Calculated properties

crystal, space group, case, functional, remark, result
CuMg, P4mm, "neutral antisite Mg on the Cu sublattice (13-fold site), 24-atom simulation cell", DFT (PBE), -, density of electronic states g(E) within roughly 0.4 eV on either side of the Fermi level 0.284 states/eV per atom
Ta4LiNaK2O12, Amm2, -, PW91, doubtful: it includes the strain energy of another functional's geometry, ΔE_mix vs. Pmm2 KLiTa2O6 and Pmm2 KNaTa2O6 2.563 meV/atom
AlNiMn, P63/mmc, -, DFT-LDA, -, density of electronic states g(E) within roughly 0.2 eV on either side of the Fermi level 0.696 states/eV per atom; spin polarization around the Fermi energy -38.74 %; maximum spin magnetic moment on a single atom 2.937 Bohr magnetons
TaWSe3Te, P3m1, -, vdW-DF-cx, doubtful, density of electronic states g(E) within roughly 0.4 eV on either side of the Fermi level 0.452 states/eV per atom